Within r²SCAN+rVV10, the silicon(110) (Fd-3m)/zinc silicon nitride (010) (Pna2_1) interface is found to have a work of separation of 2.59 J/m², a shortest distance across of 1.78 Å and an interface dipole of 0.720 eV.
P3121 GeO2(10-10) on P-3m1 BaMg2Sb2(0001) was studied in r²SCAN+rVV10 with HSE06 band edges, where its valence offset (film less substrate) equals -4.23 eV and its conduction offset (film less substrate) equals 0.0371 eV.